{"formula": "ScYN2", "case": "(11-20) film, about 8 Å thick, with Al for the outermost Sc", "xc": "PBE", "E_vac − E_CBM [eV]": 1.96}
{"formula": "Sn2ReMoS8", "sg": "Pmm2, #25", "case": "neutral Sn antisite on the S site (next to 1 Mo and 2 Sn), vs. pure elements, 24 atoms/cell", "xc": "PET-OMat-S (machine-learned potential)", "remark": "doubtful: it includes the strain energy of another functional's geometry", "formation enthalpy [eV]": -0.17}
{"formula": "r-BN", "sg": "R3m", "case": "sheet, 3 layers", "xc": "rev-vdW-DF2", "energy of cleavage [J/m²]": 0.40}
{"formula": "wurtzite InSb", "sg": "P63mc", "case": "(11-20) surface, 9.4 Å film", "experiment": "InSb (zincblende, F-43m): electron affinity 4.6 eV (300 K)", "xc": "PBEsol", "E_vac − E_CBM [eV]": 3.59}
{"formula": "CrSBr", "sg": "Pmmn", "case": "sheet, 1 layer", "xc": "HSE06", "highest spin moment of any atom [μ_B]": 3.096}
{"formula": "TaC", "sg": "I4/mmm, #139", "case": "neutral N in an interstitial position, in-plane strain: -2% biaxial, plane: (001), cell size: 32 atoms, μi = μi(pure element)", "xc": "MACE-MPA-0 (machine-learned potential)", "formation enthalpy [eV]": 3.30}
{"formula": "SnSSe", "sg": "P3m1, #156", "case": "2D sheet, number of layers: 2", "xc": "r2SCAN+D3(BJ)", "ionization potential (IP) [eV]": 6.56}
{"formula": "Zr2HfN3(010)", "sg": "Pmmn, #59", "case": "6.9-Å-thick slab", "xc": "MACE-MPA-0 (machine-learned potential)", "surface energy σ [J/m²]": 1.43}
{"formula": "NaCl-type LaSe(001)", "case": "9.2-Å-thick slab", "xc": "PBEsol", "workfunction [eV]": 2.43}
{"formula": "fcc Co(001)", "case": "8.8-Å-thick slab", "xc": "PBE", "magnetization M [μB per atom]": 1.72}
{"formula": "Mg2CdO3", "sg": "P-3m1", "case": "P substituting for O (next to 3 Cd and 3 Mg), 1 in 12", "xc": "HSE06", "remark": "doubtful", "calculated largest Eg near the Fermi energy [eV]": 0.842, "net magnetic moment of the simulation cell (spin only) [μ_B]": 1, "highest spin moment of any atom [μ_B]": 0.335}
{"formula": "SnTiSr2O6", "sg": "Fm-3m, #225", "xc": "SevenNet-l3i5 (machine-learned potential)", "average volume per atom [Å3/atom]": 13.1}
{"formula": "α-As2Te3", "sg": "C2/m", "case": "(100) surface, 7.0 Å film", "xc": "PBE", "surface energy σ [J/m²]": 0.04}
{"formula": "orthorhombic Ag2SO4(010)", "case": "5.7-Å-thick slab", "xc": "LDA", "ionization potential (IP) [eV]": 6.52}
{"formula": "perovskite ZrBaS3(100)", "sg": "Pnma, #62", "case": "10.8-Å-thick slab", "xc": "PBEsol", "remark": "doubtful: it includes the strain energy of another functional's geometry", "surface energy σ [J/m²]": 0.61}
{"formula": "ReMoS4", "sg": "Pm, #6", "case": "2D sheet, number of layers: 2", "xc": "PBE+D3(BJ)", "average nearest-neighbor distance ⟨dNN⟩ [Å]": 2.387, "vertical distance between the top and bottom atoms [Å]": 9.328, "average spacing between neighboring layers [Å]": 6.034}